hydroxylated (0001) slab of hexagonal La₂O₃ (OH coverage: 10.0 nm⁻²), C atom (in C4H12HfN2; bonded to 3 H and N; one of 4 alike) of the adsorbed product of the step O-H* + O-Hf(NMe2)3* → (O)2Hf(NMe2)2* + HNMe2 (earlier: Hf(NMe2)4 binds at O-H and loses NMe2 as HNMe2), coverage 0.83 per nm² by r²SCAN ΔSCF on r²SCAN+rVV10 geometries (remark: not checked against measurements; one of several forms of this termination; the surface is metastable, as it has a lower form; the product may have lower forms) => initial-state C 1s binding energy shift (vs. C bound to 3 H and N in gaseous TDMAH) -0.93 eV
pristine iridium (111) substrate, C atom (bonded to 3 H and N; one of 10 alike) of intact adsorbed Ta(NMe2)5, coverage 0.98 per nm² by r²SCAN ΔSCF on r²SCAN+rVV10 geometries (remark: not checked against measurements; partly dissociated, with a bond stretched by over 18%; the hole is probably overscreened in this small cell; a charge-transfer final state, so the main line may lie higher) => ΔBE(C 1s) vs. C bonded to 3 H and N in Ta(NMe2)5(g), after adding the work function Φ of the adsorbate-free surface 0.59 eV, final-state (screening) part of the C 1s shift (relative to C bonded to 3 H and N in gaseous Ta(NMe2)5, after adding the adsorbate-free surface's work function) -1.47 eV
monoclinic InGaZnO₄ (space group P2/m), Hf substituting for In (Hf_In), Ga and Zn ordered in rows, charge +1, on the In site with 6 O at 2.17 to 2.23 Å by r²SCAN (remark: such values missed their lab check) => average change in oxygen 1s binding energy from its perfect-crystal value for 3 atoms 2.1 Å from the defect center (initial-state approximation) 0.24 eV, average change in oxygen 1s binding energy from its perfect-crystal value for 2 atoms 2.2 Å from the defect center (initial-state approximation) 0.23 eV, O 1s binding energy shift from the defect-free crystal in the initial-state approximation, for one atom 2.3 Å from the defect centre (lower value of 2 site types at this distance) 0.20 eV, initial-state O 1s core-level shift (CLS, binding-energy scale) from pristine bulk for one atom in the shell 2.3 Å from the defect center, higher in value of the shell's 2 site classes 0.40 eV, O 1s initial-state CLS (binding-energy scale, perfect-crystal reference) of one atom at a distance of 5.0 Å from the defect centre 0.73 eV, average change in oxygen 1s binding energy from its perfect-crystal value for 2 atoms 5.2 Å from the defect center (initial-state approximation) 0.68 eV
a-Ga-Zn-O (cation ratio Ga:Zn = 1:2), O atom (bonded to 1 Ga and 3 Zn; 3.90 Å from the defect) at interstitial H (charge -1; as H on metal; nearest metals Zn at 1.6 Å, Zn at 1.8 Å, Ga at 2.8 Å, Ga at 2.9 Å and Ga at 3.1 Å) by r²SCAN (remark: not checked against measurements; a learned potential made the glass; usually not the lowest form at this charge; without the cell's charged background, about 0.2 eV higher per unit of positive charge; with the core hole its sign may differ) => initial-state O 1s core-level shift (CLS) from the mean O binding energy in the defect-free film 0.12 eV, initial-state O 1s core-level binding energy shift relative to the same atom in the defect-free structure -0.12 eV
sp²-bonded amorphous BN, reaction B-N + H2 → B-H + H-N of one molecule with one B-N bond, at one 1.45 Å bond picked as typical, with the attacked B bonded to 3 N, and the leaving N to 3 B at angles of 116° and 130° to the bond by PBE0-D3(BJ) on r²SCAN+rVV10 geometries (remark: barely checked against measurements; the glass is a bond-switching model; probably about 0.2 eV too low, to judge by coupled cluster on molecules; the attacked bond doesn't fully break) => barrier height ΔE‡ relative to the infinitely separated molecule and glass 1.79 eV, Ea (from the molecule's lowest state next to the bond) 0.63 eV
gaseous Hf(OSiH3)(CH3O)2Cp by ωB97X-D3(BJ) => magnitude of the dipole moment 2.63 D
interstitial molecular O₂ in amorphous In-Ga-Zn-O with In:Ga:Zn of 3:2:1, charge 0, as a triplet O2 molecule, with O bonded to no metal, and O bonded to In at 2.39 Å by r²SCAN (remark: a learned potential made the glass) => bond length d(O-O) 1.226 angstrom, maximum harmonic wavenumber ν̃_max of the defect atoms, host held fixed 1444 cm⁻¹, average Bader effective charge of the O in question -0.11 e
Ir(CH₂CHCH)(CO)₃* → Ir(CO)₃* + CH₂CHCH* step on the Si-terminated IrSi(011) surface, indexed with b < a < c by harmonic transition-state theory on r²SCAN+rVV10//rev-vdW-DF2 (remark: the same calculation in rev-vdW-DF2 missed its lab check on barriers; a lower path, on which other bonds change too, may exist) => log10(k1/s⁻¹), forward step, T = 200 °C 5.9, log10(k1/s⁻¹), forward step, T = 300 °C 6.9, log10(k1/s⁻¹), forward step, T = 400 °C 7.6, log10(k_rev/s⁻¹) at 300 °C, per site at unit coverages -5.8
dried amorphous SiO2, with strained, exposed Si and 1.4 free OH per nm², tetrakis(dimethylamido)hafnium adsorbed on a full inhibitor layer of butanethiol (bound by BuSH → C4H9S* + H*; 0.7 per nm²), 1.45 nm² cell by r²SCAN+rVV10 (remark: one patch of a glass that a learned potential made; the slab has a lower form) => nearest-neighbour distance from the molecule's Hf to surface O 2.22 angstrom, nearest-neighbour distance from the molecule's N to surface Si 1.84 angstrom, precursor Hf height above the top non-hydrogen atom of the undisturbed layer 1.2 angstrom, Bader charge of the adsorbate 0.04 e
hexagonal GaN (P63mc) with O substituting for 2.78% of the N atoms (1.2×10²¹ cm⁻³), periodic array of neutral dopants, at the undoped r2SCAN lattice, no spin-orbit coupling by r²SCAN (remark: not checked against measurements) => dopant-induced VB edge shift (host-core reference) -0.054 eV, VBM spectral weight 96 %, percentage contribution of oxygen to the valence band maximum (VBM) 0.4 %, dopant-induced CB edge shift (host-core reference) -0.186 eV, retained spectral weight at the conduction band minimum (CBM) 97 %, oxygen character of the conduction band edge 2.3 %
C–Zr pair (neutral atoms, isolated), lowest electronic state found, classical scattering by the repulsive part of the potential, Zr striking C at rest, by laboratory energy by scalar-relativistic r²SCAN (remark: not checked against measurements) => nuclear contribution to the stopping cross section at 860 eV 433 eV Å², nuclear contribution to the stopping cross section at 2579 eV 768 eV Å², nuclear contribution to the stopping cross section at 8595 eV 1180 eV Å², nuclear contribution to the stopping cross section at 25785 eV 1530 eV Å²
gaseous YCp2(NHtBu) by PBE0-D3(BJ) => total dipole moment 0.57 D, energy of the highest-lying occupied molecular orbital -5.93 eV, calculated energy difference between the LUMO and the HOMO 4.75 eV, ZPVE 800.1 kJ mol⁻¹, S°_298 560 J/(mol K), harmonic ν̃ of the most intense IR band 791 cm⁻¹
aqueous oxidation of the Si-H bond of Si-H at a corner of a ten-atom cage cut from silicon and capped with H, as on a (111) face (a cluster model of silicon) by peracetic acid, 3 further explicit waters, etchant at 1 mol/L, one-step oxidation by ωB97M-V/SMD//B3LYP-D4 (remark: this method missed its lab check; B3LYP-D4 and ωB97M-V disagree, so the saddle may be misplaced; probably too high, as this functional overestimates saddles with a long O-O bond) => largest free energy barrier at 25 °C measured from the reactants or any preceding minimum 138.6 kJ mol⁻¹, per-bond log10 TST rate (rate in s⁻¹) for 1 M etchant at T = 25 °C -11.5, base-10 logarithm of the second-order rate constant per bond in L/(mol·s) from the Eyring equation at 25 °C and infinite dilution -11.5
H/Ru(0001) (1 ML, fcc hollow), F atom (in CHF3, which has no bond to the surface; bonded to C; one of 3 alike) of reacted CF3 (turned into CHF3 (with H from the slab, with no bond to the surface)), coverage 0.99 per nm² by RPBE ΔSCF on r²SCAN+rVV10 geometries (remark: not checked against measurements; other products may be lower) => chemical shift of the fluorine 1s binding energy relative to fluorine bonded to hydrogen in HF vapour, corrected by adding the work function of the adsorbate-free surface -1.89 eV
atomic Ti adlayer on Si-terminated TiSi(210) (b < c < a), 0.97 nm² cell by rev-vdW-DF2 (remark: lies above a mixture of thinner and denser layers in rev-vdW-DF2) => work function at a coverage of 4.1 per nm² 3.46 eV, mean net charge per adsorbate from Bader analysis, coverage 4.1 per nm² 0.43 e
combined attack of HF and H₃O⁺ on a Si(OH)₃-OSi(OH)F₂ cluster representing SiO₂ with Si–O bond rupture in aqueous medium, 3 further explicit waters, etchant at 1 mol/L, its parts already together, associative path by ωB97M-V/C-PCM//B3LYP-D4 (remark: this method missed its lab check; the change with temperature is unreliable) => log10(k_Eyring/s⁻¹) per bond at 80 °C with 1 mol/L pre-associated etchant 0.6
Si(111)-H surface (one H on each top Si atom) at an adsorbed HF coverage of 3.5 per nm², removal of one surface atom as SiF3(g), 1.15 nm² cell by RPBE//r²SCAN+rVV10 (remark: not checked against measurements; a rebuilt layer, which a real surface needn't reach; an upper bound) => lowest removal energy found among the sites, with any ligands supplied by the surface 2.74 eV
the reaction MoCl4* + SiCl3* → MoCl3* + SiCl4* on Si-terminated Mo3Si(110) by optB88-vdW//rev-vdW-DF2 (remark: the same calculation in rev-vdW-DF2 missed its lab check; further bonds break past the saddle) => activation energy relative to the separately adsorbed reactants 1.07 eV
baddeleyite (ZrO₂), O–Ge complex (Oᵢ–Ge_Zr), in its lowest form at each charge by r²SCAN (remark: not checked against measurements) => defect relaxation volume in charge state -2 at EF = E_VBM 1.5 Å^3, relaxation volume ΔV_rel of the -2 charge state, Fermi energy at the conduction band edge 1.3 Å^3, sensitivity of the defect formation energy to biaxial tensile strain in the (001) plane, charge state -2, electron chemical potential at the VBM 134 meV/%, strain coefficient of the formation energy for uniaxial stress along [100], tension positive, charge state q = -2, EF = VBM 20 meV/%
Ti at the Σ13 (510)[001] symmetric tilt grain boundary in fcc Cu, one solute atom per 0.98 nm² by PBEsol (remark: only its sign in r2SCAN was checked against measurements) => Rice-Wang ΔW_sep per solute, no solute migration to a better surface site after cleavage (< 0 embrittling) 1.15 eV
one N atom replacing one O atom in amorphous Ga-Zn oxide (Ga:Zn atomic ratio 2:1), at an O site originally bonded to Ga at 1.87 Å, Ga at 1.90 Å, Ga at 1.94 Å by DD-PBE0 (remark: a learned potential made the glass; not checked against measurements, and a related check on crystals missed; one site in one model) => (1+/1−) defect level below the bottom of the conduction band 2.36 eV, (1+/1−) defect level above the top of the valence band 2.27 eV
gaseous ZrMeF, name: fluoro(methyl)zirconium by ωB97M-V without VV10//ωB97X-D3(BJ) (remark: not checked against measurements; a ground state's spin is unsure) => mean electronic polarisability at zero frequency 14.0 Å^3
an extra Rh atom in hydrogenated amorphous silicon carbide (SiC:H) with 42% H, charge -1, mean over cells' lowest sites by r²SCAN (remark: the glass is a bond-switching model) => total magnetization 0 Bohr magnetons
ZrO₂ + 3.12 at.% Mg (cation basis), orthorhombic Pbca, antipolar, with 1.56% of O sites empty to balance the dopant charge, clamped to the polar phase's (111) plane at +3% biaxial strain, in its own lowest orientation, one quasi-random Zr31MgO63 cell by r²SCAN+rVV10 => effective coordination number of Mg 5.6, average bond distance of Mg to its bonded neighbors 2.161 angstrom, effective coordination number of Zr 6.6, average bond distance of Zr to its bonded neighbors 2.164 angstrom, effective coordination number of O 3.4, average bond distance of O to its bonded neighbors 2.164 angstrom
orthorhombic BaRhIn₂ (space group Cmcm), axes a < c < b by r²SCAN => cell parameter a 4.525 angstrom, b 11.524 angstrom, c 8.029 angstrom
amorphous Ga-Zn oxide (Ga:Zn = 5:1), O atom (bonded to 2 Ga and 1 Zn; 3.12 Å from the defect) at interstitial H (charge +1; as a hydroxyl; nearest metals Zn at 2.4 Å, Ga at 2.6 Å, Ga at 2.6 Å, Zn at 2.8 Å and Zn at 2.8 Å) by LAK on r²SCAN geometries (remark: such values missed their lab check; a learned potential made the glass) => ¹⁷O quadrupolar coupling constant C_Q 5.49 MHz
Pb2ZrTiO6 (space group R3m), Ga on Zr's site, with the pure elements as reservoirs by HSE06 (remark: a hybrid suits this metal reservoir poorly; not checked against measurements) => formation energy with the Fermi level at midgap 5.31 eV, favored charge state for the Fermi level at the gap center -1 e, formation energy E_f of the defect with charge +1 for a Fermi level at the top of the valence band 6.68 eV, formation energy E_f of the defect with charge -1 for a Fermi level at the top of the valence band 7.28 eV
unsupported 7-cation-layer slab model of the rutile (P42/mnm) TiO₂ (001) surface, bare by r²SCAN+rVV10 (remark: not checked against measurements) => surface energy (mean of both faces) 1.9 J m-2, size of the vacuum-level shift from one face to the other 0.00 eV
aqueous cleavage of the Si-N bond of Si(NH2)3-NH2 (a cluster model of silicon nitride) by water (helped by acetic acid), 3 further explicit waters, etchant at 1 mol/L, associative path by r²SCAN-D4/SMD//B3LYP-D4 (remark: this method missed its lab check; in ωB97M-V/SMD it lies below a neighboring minimum, so is no barrier from that side) => Gibbs energy ΔG of transition state 2 (transfer of hydrogen) relative to the infinitely separated reactants at 25 °C -24.9 kJ mol⁻¹
gaseous BH2, name: boron dihydride by ωB97M-V//ωB97X-D3(BJ) => B 2p character of the vertically ionized orbital 74 %, B 2s character of the vertically ionized orbital 13 %, H 1s character of the vertically ionized orbital 4 %, contribution from outside the free atoms' occupied shells to the orbital emptied by vertical ionisation 9 %, r.m.s. radius of the orbital that loses an electron on vertical ionisation 1.3 angstrom
the gas-phase reaction TiF4(NH3) → TiF4 + NH3 by a collision-limit estimate on ωB97M(2)//PBE0-D3(BJ) (remark: not checked against measurements) => log10 of the upper limit to the high-pressure-limit rate constant (s⁻¹) at 200 °C 8.6, log10 of the upper limit to the high-pressure-limit rate constant (s⁻¹) at 300 °C 10.0, log10 of the upper limit to the high-pressure-limit rate constant (s⁻¹) at 400 °C 11.0
orthorhombic YSi (space group Cmcm), Y vacancy defect (Vac_Y) by RPBE + dilute-defect thermodynamics (remark: the same calculation in r2SCAN missed its lab check on diffusion in compounds) => apparent defect formation energy at 300 °C, stoichiometric composition 1.92 eV, effective defect formation energy E_f,eff from the local Arrhenius slope of concentration at 300 °C, off-stoichiometric with 0.2 at.% excess Si 0.67 eV, effective defect formation energy E_f,eff from the local Arrhenius slope of concentration at 300 °C, off-stoichiometric with 0.2 at.% excess Y 3.85 eV